DFT results

r²SCAN+SOC run on orthorhombic SnSrBaO4 [Cmcm, no. 63] finished: SOC-induced valence-band spin splitting = 0.00 meV, spin-splitting parameter α of the valence band = 0.00 eV Å, CB spin splitting = 0.00 meV, conduction-band spin-splitting constant α = 0.00 eV Å